At the HSE06+D3 level, rhombohedral S shows a calculated band gap of 3.43 eV. Experimentally, S (Fddd) has a band gap of 2.5 eV.